Computed values

According to GGA-PBEsol, Cu substituting for Mn (Cu_Mn) in MnTiSc2Si2 (P-4m2) (1 in 4) has a N(E) within ~0.4 eV of EF of 0.825 states/eV per atom, a spin polarisation in the vicinity of the Fermi level of -1.40 %, a net magnetic moment of the simulation cell (spin only) of 0.709 Bohr magnetons and a maximum local spin moment of 1.046 Bohr magnetons.